DFT results

YGa$_2$ [P6/mmm] | r2SCAN+rVV10 | average surface energy of the equilibrium crystal shape 1.35 J/m² | equilibrium crystal shape (ECS) flatness 1.07 | elongation of the Wulff shape 1 | sphericity Ψ of the equilibrium particle shape 0.92 | formation energy ΔE$_f$ for a 5 nm crystallite -0.563 eV atom⁻¹
Nd$_2$NiMnO$_6$ double perovskite | r2SCAN+U | atomic volume 11 Å^3/atom